Simulation summary

formula & symmetry & system & method & remark & result \\
\hline
α-cristobalite SiO2(101) with 4.9 Si-H per nm² & - & surface Si atom (bonded to H and 3 O; level with the surface's top heavy atom; one of 4 alike) & r2SCAN ΔSCF on r2SCAN+rVV10 geometries & its lab check passed, but had no case like this & Si 2p3/2 photoelectron peak position on a vacuum-referenced binding-energy scale calibrated with one experimental line 108.00 eV; Si 2p3/2 core-level shift with respect to the substrate line -0.37 eV; initial-state Si 2p3/2 chemical shift referenced to the substrate signal -0.43 eV; Si 2p3/2 XPS shift due to final-state effects, measured from the substrate's own peak 0.06 eV \\
amorphous HfO2 with 6.7 OH per nm² & - & reaction C5H7O2* + H2 → Hacac + H* at a full inhibitor layer of acetylacetone (enol) (bound by Hacac + OH* → C5H7O2* + H2O; 3.3 per nm²), 1.19 nm² cell, gas at 10 Pa & transition-state theory on HSE06-D3(BJ)//r2SCAN+rVV10 & r2SCAN+rVV10 missed its lab check on layers' densities and losses; a lower path may exist; no saddle was found; one patch of a glass that a learned potential made & base-10 logarithm of the reactive sticking coefficient, 250 °C -19.0 \\
the gas-phase dissociation PtOBr2⁺ → PtBr2⁺ + O & - & - & ωB97M-V//ωB97X-D3(BJ) & not checked against measurements; a ground state's spin is unsure & dissociation energy at 0 K 2.87 eV \\
the gas-phase dissociative ionization e⁻ + SnMe2(tBu) → SnMe2⁺ + tBu + 2 e⁻ & - & - & B2GP-PLYP-D3(BJ)//ωB97X-D3(BJ) & not checked against measurements & thermochemical threshold at 0 K 8.94 eV \\
AlH3Cl* dissociation to AlH3* + Cl* on the (110) face of the γ phase of TiAl, Al-terminated & - & - & harmonic transition-state theory on r2SCAN+rVV10//rev-vdW-DF2 & the same calculation in rev-vdW-DF2 missed its lab check on barriers; a bond is so stretched that an adsorbate may be little more than its pieces; the saddle has no imaginary mode on a rigid slab; the slab's lower magnetic state isn't used & log10 of the forward rate constant in s⁻¹ at 200 °C 3.0; log10 of the forward rate constant in s⁻¹ at 300 °C 4.7; log10 of the forward rate constant in s⁻¹ at 400 °C 5.9 \\
initially bare Si(100), with buckled dimers (p(2×2)), then modified (added Cl: 5.1 per nm²) & - & recoil ejection of SiCl from the surface, kick along the outward normal to the group SiCl as a whole, which has 3 Si-Si bonds to the surface and whose Si lies 1.94 Å below the highest atom, 1.18 nm² cell at 0 K, one trajectory after a recoil of 9.406 eV & r2SCAN molecular dynamics & - & maximum attractive force on the departing SiCl 4.67 eV/Å; outward normal displacement Δz of SiCl at the force maximum 1.09 Å; angle of departure from the surface normal as the recoiling SiCl comes clear 24 deg; lateral KE of the ejected SiCl as it comes clear 0.13 eV; rovibrational kinetic energy of SiCl as it clears the surface 0.55 eV; instantaneous kinetic energy of the substrate atoms as the SiCl breaks clear 0.91 eV \\
InGaZnO4 with an amorphous structure & - & Zn atom (bonded to 4 O; 3.24 Å from the defect) at an O vacancy holding one H (charge -1; as H on metal; the missing O was bonded to 2 Ga and 1 Zn; nearest metals Ga at 1.6 Å, Zn at 1.6 Å, Ga at 1.9 Å, Zn at 3.6 Å and Ga at 3.8 Å) & r²SCAN & not checked against measurements; a learned potential made the glass; metals trap two of the electrons, and in HSE06 such forms are almost never as stable as charge +1; includes a lasting rearrangement of the glass; without the cell's charged background, about 0.2 eV higher per unit of positive charge; with the core hole its sign may differ & initial-state Zn 1s core-level binding energy shift relative to the Zn average in the defect-free film 0.06 eV; initial-state ΔBE(Zn 1s) vs. the same atom without the defect 0.17 eV \\
dissociative electron attachment to gas-phase AlClBr yielding Br⁻ and AlCl & - & - & CCSD(T)//ωB97X-D3(BJ) & not checked against measurements & thermochemical threshold at 0 K -0.99 eV \\
wurtzite ZnO & P63mc & interstitial N, net spin 0 μB at charge +3 and 1 μB at charge +2 & HISS + one-dimensional multiphonon theory with HSE06 coupling & the same atoms are lower as another defect; one charge is never the lowest (negative U); the repulsion is overstated; such values missed their lab check badly, and real capture can be far faster & σp(T = 300 K) for direct multiphonon capture of a hole at a defect of charge +2 6.3e-21 cm² \\
brookite TiO2 & - & stress-free, space group Pbca & HSE06 on r2SCAN+rVV10 geometries & not checked against measurements; the brookite cell's phonons weren't tested & computed VBM–CBM gap 3.88 eV \\
alpha-ThSi2-type CaSi2 & - & crystal structure from r2SCAN & PBEsol + Boltzmann transport with a constant mean free path & the same calculation in r2SCAN missed its lab check & 295 K Hall concentration (unsigned, from the mean Hall coefficient) 6.33 ×10²² cm⁻³; Hall mobility at 295 K normalized to a 1 nm mean free path 0.467 cm² V⁻¹ s⁻¹ \\
gas-phase dissociative ionization e⁻ + Ru(CO)4(NCMe) → Ru(CO)3(NCMe)⁺ + CO + 2 e⁻ & - & NCMe: acetonitrile & ωB97M-V//ωB97X-D3(BJ) & not checked against measurements; far from the other functionals & thermochemical threshold at 0 K 7.30 eV \\